alpha-oxygen, initialized in the C2/m phase; r2SCAN+D3(BJ); V/N 18 Å^3/atom
triclinic AgI₆Na in #2, +1.5% isotropic strain within the (001) plane; HSE06 hybrid DFT (remark: doubtful); orientationally averaged effective hole mass (harmonic average) 0.493 m_e